[r2SCAN-D4//ωB97X-D3(BJ)] gas-phase dissociative ionization e⁻ + Co(CO)2(NO)(SMe2) → Co(CO)(NO)(SMe2)⁺ + CO + 2 e⁻ (remark: not checked against measurements): 0 K thermochemical threshold energy = 8.71 eV
[PBE0-D3(BJ)//ωB97X-D3(BJ)] gas-phase dissociative electron attachment e⁻ + Pt(CO)3(SMe2) → Pt(CO)2(SMe2)⁻ + CO (remark: not checked against measurements): 0 K thermochemical threshold energy = 0.26 eV
[r2SCAN-D4//ωB97X-D3(BJ)] gas-phase dissociative ionization e⁻ + Hf(SiH3)(NMe2)3 → Hf(SiH3)(NMe2)2⁺ + NMe2 + 2 e⁻ (remark: not checked against measurements): 0 K thermochemical threshold energy = 9.89 eV
[ωB97M-V//ωB97X-D3(BJ)] gas-phase dissociative ionization e⁻ + GeMe3(NMe2) → GeMe3 + NMe2⁺ (rearranged) + 2 e⁻ (remark: not checked against measurements): 0 K thermochemical threshold energy = 8.99 eV